pristine Cu(111), reaction Ru(EtCp)2 → C14H17Ru* + H* (by C-H scission; Ru(EtCp)2 = bis(ethylcyclopentadienyl)ruthenium) at a full inhibitor layer of 1,2-ethanedithiol (bound by ethanedithiol → C2H5S2* + ½ H2; 6.1 per nm²), less one molecule per cell,, 1.48 nm² surface unit cell / rev-vdW-DF2//r2SCAN+rVV10 (remark: not checked against measurements; the inhibitors move aside, over an unknown barrier; the reference layer relaxed to a lower form) / transition-state energy (relative to the separated reactants) 1.17 eV / activation barrier (from the adsorbed state) 1.92 eV / shift of the transition-state energy by the inhibitor (inhibited less uninhibited surface, each at its best site) 0.83 eV / reaction energy (from the separated reactants to the adsorbed products) 0.95 eV
pristine W(110), reaction Hf(NMe2)4 → Hf(NMe2)3* + NMe2* (Hf(NMe2)4 = tetrakis(dimethylamido)hafnium) at a full inhibitor layer of butanethiol (bound by BuSH → C4H9S* + ½ H2; 6.1 per nm²), 1.48 nm² surface unit cell / rev-vdW-DF2//r2SCAN+rVV10 (remark: not checked against measurements; from a constrained structure, not a true saddle) / transition-state energy (relative to the separated reactants) 8.74 eV / activation barrier (from the adsorbed state) 9.16 eV / shift of the transition-state energy by the inhibitor (inhibited less uninhibited surface, each at its best site) 11.74 eV